First-principles data

Within LDA, Cs4HfSnCl12 [R-3m] (+3% biaxial strain in the (10-10) plane) is found to have a ΔE vs. the undeformed cell of 5.488 meV per atom and a mean in-plane normal stress in the tension-positive convention of 0.982 GPa.

MgFeO2 [R-3m] (+0.8% biaxial strain in the (0001) plane) was studied in PET-OMat-S (machine-learned potential), where its ΔE vs. the undeformed cell equals 1.143 meV per atom and its mean in-plane normal stress in the tension-positive convention equals 2.256 GPa.

Within PET-OMAD-S+D3(BJ) (machine-learned potential), Ga7P4As2Sb [R3m] (+1.5% uniaxial strain along [0001]) is found to have a ΔE vs. the undeformed cell of 1.972 meV per atom and a σ (uniaxial, tension positive) of 1.948 GPa.

Within LDA, zinc-blende cadmium oxide (-0.75% biaxial strain in the (001) plane) is found to have a ΔE vs. the undeformed cell of 0.165 meV per atom and a mean in-plane normal stress in the tension-positive convention of -0.247 GPa.